Simulation summary

HSE06 gives TlIn₄I₅(100) surface [Immm] (slab thickness = 9.6 Å) a theoretical bandgap of 2.7 eV.

GGA-PBEsol gives a neutral Al-on-Ti antisite in Ti3Ir2NiAl3 [P-62m] (27-atom cell, from the pure elements) a formation energy E_f of 0.5 eV.

r²SCAN gives TiRuSi(100) surface [Pnma] (slab thickness = 6.0 Å) a work function Φ of 4.3 eV.

r²SCAN predicts that SrIr₂SnSb [P4/nmm] has a ΔE_f of -0.6 eV/atom.

LDA gives a W atom occupying a Mo lattice site (WMo) (next to 4 S and 2 Se) in Mo₃ReS₄Se₄ [Imm2] (sublattice concentration 1/6) (remark: doubtful: the average over energy may be far from the value at the Fermi level itself, and can even change the other way) a D(E) averaged from about 0.4 eV below to about 0.4 eV above E_F of 0.236 states/eV per atom.

r²SCAN predicts that La8P4S3 [C2/m] has a D(E) averaged from about 0.4 eV below to about 0.4 eV above E_F of 0.543 states/eV per atom.

HISS gives a (110)-oriented slab of PdSn (thickness of about 10 Å, with substitution of the outermost Sn by Si) a theoretical bandgap of 0.0 eV.

HSE06 predicts that HfPtSi [Pnma] has a theoretical bandgap of 0.0 eV.

GGA-PBEsol gives Cs₂IrOCl₅(001) surface [Cmcm] (slab thickness = 4.3 Å) a theoretical bandgap of 0.9 eV.

GGA-PBEsol gives Sr₂IrN₂ [I4/mmm] a lowest ω_opt(Γ) (< 0 if imaginary) of 108.8 cm^-1.

SevenNet-0 (machine-learned potential) gives PtRhNiAl₃ [I4/mmm] a volume of 14 A^3/atom.

r2SCAN+D3(BJ) gives a 2D sheet of ordered Hf₀.₅Ti₀.₅Te₂ [P2/m] (2-layer) an avg. NN distance r_NN of 2.803 Å, a thickness excluding van der Waals radii of 10.20 Å and an average interlayer spacing of 6.704 Å.